hybrid DFT (HSE06) gives the (100) surface of MgPt2Ni (I4/mmm) (5.9 Å film) (remark: doubtful: it includes the strain energy of another functional's geometry) a surface energy γ of 1.77 J m-2.
r²SCAN+rVV10 gives the (100) surface of MgY2Ga2 (P4/mbm) (14.6 Å film) (remark: doubtful: it includes the strain energy of another functional's geometry) a surface energy γ of 1.56 J m-2.
hybrid DFT (HSE06) gives the (010) surface of HfPTe (Immm) (11.1 Å film) (remark: doubtful: it includes the strain energy of another functional's geometry) a surface energy γ of 0.36 J m-2.
PET-MAD-S 1.6 (machine-learned potential) gives a (110)-oriented tetragonal Y$_2$PdAg surface (#123) (d$_{slab}$ = 9.9 Å) a surface energy γ of 1.05 J m-2.
DFT (r2SCAN) gives a (101)-oriented tetragonal Ru$_2$PtGa$_3$ surface (#123) (d$_{slab}$ = 8.6 Å) a surface energy γ of 2.08 J m-2.
rigid-ion Morse (force field) predicts that a (001)-oriented monoclinic ZrSnO$_4$ surface (#15) (d$_{slab}$ = 7.6 Å) has a surface energy γ of 1.95 J m-2.
DFT (r2SCAN) gives a (101)-oriented tetragonal SrCoZnP surface (#129) (d$_{slab}$ = 10.6 Å) a surface energy γ of 0.73 J m-2.
vdW-DF-cx gives a (0001)-oriented rhombohedral Rh$_3$In$_4$ surface (#166) (d$_{slab}$ = 14.5 Å) (remark: doubtful: it includes the strain energy of another functional's geometry) a surface energy γ of 1.19 J m-2.
DFT (PBEsol) predicts that the (100) surface of TaRhNiZn (I-4m2) (7.7 Å film) has a surface energy γ of 2.47 J m-2.
PET-MAD-S 1.6 (machine-learned potential) gives a (110)-oriented tetragonal NbPdGa surface (#107) (d$_{slab}$ = 8.2 Å) a surface energy γ of 1.89 J m-2.
AM05 gives a (11-20)-oriented alpha-iron sesquioxide surface (d$_{slab}$ = 9.4 Å) (remark: doubtful: it includes the strain energy of another functional's geometry) a surface energy γ of 0.70 J m-2. Experimentally, Fe2O3 (haematite, R-3c) has a mean surface energy of 1.357 J/m² (surface free energy in vacuo).
MACE-MPA-0 (machine-learned potential) predicts that a (100)-oriented tetragonal ErTiGe surface (#129) (d$_{slab}$ = 4.0 Å) has a surface energy γ of 1.38 J m-2.
optB86b-vdW gives a (100)-oriented tetragonal LaPtAuSi$_2$ surface (#129) (d$_{slab}$ = 12.9 Å) (remark: doubtful: it includes the strain energy of another functional's geometry) a surface energy γ of 1.53 J m-2.
DFT (PBEsol) predicts that a (001)-oriented orthorhombic TaV$_2$Ge$_6$ surface (#21) (d$_{slab}$ = 6.6 Å) has a surface energy γ of 1.80 J m-2.
DFT (r2SCAN) gives the (010) surface of SrMg3SnN4 (Cm) (3.4 Å film) a surface energy γ of 1.42 J m-2.
hybrid DFT (HSE06) predicts that a (110)-oriented tetragonal Zr$_4$Zn$_3$Al surface (#123) (d$_{slab}$ = 6.5 Å) (remark: doubtful: it includes the strain energy of another functional's geometry) has a surface energy γ of 1.74 J m-2.
DFT (r2SCAN) gives a (001)-oriented cubic TaSn surface (#198) (d$_{slab}$ = 5.4 Å) a surface energy γ of 1.30 J m-2.
SevenNet-0 (machine-learned potential) predicts that a (100)-oriented orthorhombic TaNiGe surface (#62) (d$_{slab}$ = 9.3 Å) has a surface energy γ of 2.12 J m-2.
DFT (PBEsol) gives a (110)-oriented B2 ErZn surface (d$_{slab}$ = 5.0 Å) a surface energy γ of 1.09 J m-2.
hybrid DFT (HSE06) predicts that a (10-10)-oriented hexagonal Mg$_6$AuBi$_2$ surface (#189) (d$_{slab}$ = 6.6 Å) (remark: doubtful: it includes the strain energy of another functional's geometry) has a surface energy γ of 0.52 J m-2.
hybrid DFT (HSE06) predicts that the (100) surface of Li2WO4-IV (C2/c) (9.8 Å film) has a surface energy γ of 0.30 J m-2.
DFT (r2SCAN) predicts that a (100)-oriented tetragonal Ti$_5$In$_2$Sn surface (#139) (d$_{slab}$ = 10.3 Å) has a surface energy γ of 1.53 J m-2.
DFT-LDA gives a (100)-oriented orthorhombic sodium ozonide surface (#44) (d$_{slab}$ = 9.3 Å) (remark: doubtful: it includes the strain energy of another functional's geometry) a surface energy γ of 0.33 J m-2.
PET-OMAD-S (machine-learned potential) predicts that a (001)-oriented orthorhombic CaLa$_2$Zn surface (#71) (d$_{slab}$ = 12.3 Å) has a surface energy γ of 1.12 J m-2.
HSE03+SOC gives the (010) surface of AuAsTe (Cm) (8.0 Å film) (remark: doubtful: it includes the strain energy of another functional's geometry) a surface energy γ of 0.65 J m-2.
DFT (r2SCAN) predicts that a (11-20)-oriented rhombohedral Mg$_2$Au$_4$AgAl surface (#166) (d$_{slab}$ = 11.4 Å) has a surface energy γ of 0.92 J m-2.
r²SCAN+D3(BJ) gives a (100)-oriented orthorhombic Ga$_3$N$_2$P surface (#44) (d$_{slab}$ = 10.2 Å) a surface energy γ of 1.25 J m-2.
MACE-MPA-0 (machine-learned potential) gives a (001)-oriented orthorhombic TiTaB$_3$ surface (#63) (d$_{slab}$ = 6.1 Å) a surface energy γ of 3.51 J m-2.
DFT (r2SCAN) gives the (100) surface of Cs2SnBrI3 (Immm) (5.8 Å film) (remark: doubtful: the k-mesh, or the interpolation on it, may be too coarse) a surface energy γ of 0.08 J m-2.
DFT (r2SCAN) predicts that the (001) surface of SrIrIn2 (Cmcm) (16.1 Å film) has a surface energy γ of 0.94 J m-2.
HISS gives the (111) surface of AuAg3In8 (Pm-3m) (11.4 Å film) (remark: doubtful: it includes the strain energy of another functional's geometry) a surface energy γ of 0.59 J m-2.
r²SCAN+SOC predicts that the (11-20) surface of CdSnAsSb (R3m) (6.7 Å film) (remark: doubtful: it includes the strain energy of another functional's geometry) has a surface energy γ of 0.51 J m-2.